Simulation summary

Task: estimate the r2SCAN meta-GGA result for ScCoRuIn (F-43m).
Answer: ratio of absorption cross-section to particle volume for a small sphere suspended in water at wavelengths of 400 to 700 nm 16 μm²/μm³ and ratio of absorption cross-section to particle volume for a small sphere suspended in water at wavelengths of 700 to 1350 nm 4.5 μm²/μm³

Q: What does r2SCAN+rVV10 give for ScKCl₄ (Pbcn)?
A: The average QTAIM charge of K is 0.88 e, the average QTAIM charge of Sc is 2.02 e and the average QTAIM charge of Cl is -0.72 e.